With DFT-r2SCAN, we obtain for the SiGe (110)/Nb₆C₅ interface an interfacial energy of 1.00 J/m2.

With r2SCAN+rVV10, we obtain for Cd(0001) on HfSiO4(101) (zircon structure) (remark: this method failed a lab check: a work of adhesion's change between two substrates) a separation work of 0.81 J/m2 and a work of adhesion (capped at twice the metal surface energy) of 0.81 J/m2.

With DFT-r2SCAN, we obtain for an Al₀.₆Ti₀.₄O₁.₇/Si stack (remark: a learned potential made the glass; this method failed its lab check) a dielectric film density of 3.096 g/cm^3 and an insulator ε_∞ of 3.406.

Calculations on CaCN₂ (112̄0) [R3̄m] contacted by Pd₂Si (101̄0) [P6̄2m] with r2SCAN+rVV10 with HSE06 band edges (remark: this method failed a lab check: a barrier's change between two metals on one substrate) yield a Schottky barrier to the conduction band of 2.38 eV and a Schottky barrier to the valence band of 2.47 eV.

Calculations on AgAlTe₂ (110) [I4̄2d] contacted by Mo (110) [Im3̄m] with r2SCAN+rVV10 with HSE06 band edges (remark: this method failed a lab check: a barrier's change between two metals on one substrate) yield a Schottky barrier to the conduction band of 0.78 eV and a Schottky barrier to the valence band of 1.19 eV.

Calculations on the CdSe (100) [F4̄3m]/CuInTe₂ (001) [I4̄2d] heterojunction, coincidence cell 2 with DFT-HSE06 (remark: not checked against measurements) yield an E_v(CdSe) - E_v(CuInTe₂) of -1.26 eV and an E_c(CdSe) - E_c(CuInTe₂) of -0.70 eV.

With r2SCAN+rVV10, we obtain for Pbcn Rh2S3(001) on Fddd Ag2SeO4(011) an ideal work of separation (W_sep) of 1.06 J/m2, a smallest cross-interface atomic separation of 2.19 Å and an interface dipole of -0.05 eV.

With r2SCAN with hybrid band edges, we obtain for amorphous Be0.8Sr0.2O1 on 4H-SiC (remark: a learned potential made the glass; this method failed a lab check: barrier for electrons) an E_c(Be₀.₈Sr₀.₂O₁) - E_c(4H-SiC) of 1.294 eV.

Calculations on BiI3 on PtSeTe with r2SCAN+rVV10 with HSE06 band edges yield an E_c(BiI₃) - E_c(PtSeTe) of -0.911 eV.

With r2SCAN+rVV10, we obtain for a TiSb₂ (110) [I4/mcm]/BaAg₅ (101̄0) [P6/mmm] junction an ideal work of separation (W_sep) of 1.75 J/m2, a smallest cross-interface atomic separation of 2.74 Å and a contact potential difference Φ(TiSb₂) − Φ(BaAg₅) of 0.76 eV.

Calculations on a substitutional In impurity (Ge or Si site) at the Si₀.₅Ge₀.₅-on-Si(110) interface (1.19×10¹⁴ per cm²) with DFT-r2SCAN (remark: the alloy is an ordered stand-in) yield a relative energy (Si site in the 2nd atomic layer of Si₀.₅Ge₀.₅ vs. main interface site) of 0.00 eV, a relative energy (Ge site in the 2nd atomic layer of Si₀.₅Ge₀.₅ vs. main interface site) of 0.03 eV, a site energy when replacing germanium in the interior of Si₀.₅Ge₀.₅, with the main interface site taken as zero of 0.00 eV and a site energy when replacing silicon in the interior of Si₀.₅Ge₀.₅, with the main interface site taken as zero of -0.03 eV.

With DFT-r2SCAN, we obtain for the β-Ga₂O₃ (100)/Re interface an interfacial energy of 2.61 J/m2.

Calculations on the ZnSe (110) [F4̄3m]/HfS₃ (001) [P2₁/m] heterojunction with r2SCAN+rVV10 with HSE06 band edges yield an E_v(ZnSe) - E_v(HfS₃) of 0.48 eV and an E_c(ZnSe) - E_c(HfS₃) of 0.89 eV.

With r2SCAN+rVV10 with HSE06 band edges, we obtain for BaS₃ (100) [P4̄2₁m] contacted by CrSb (101̄1) [P6₃/mmc] (remark: this method failed a lab check: a barrier's change between two metals on one substrate) a Schottky barrier to the conduction band of 0.97 eV and a Schottky barrier to the valence band of 1.48 eV.

With DFT-r2SCAN, we obtain for the InP (001)/TaRh₃ interface an interfacial energy of 0.26 J/m2.

With r2SCAN+rVV10, we obtain for a SiO₂ (100) [I4̄2d]/NiAl (110) [Pm3̄m] junction (remark: this method missed its lab check) a film's through-thickness static dielectric constant κ of 3.77.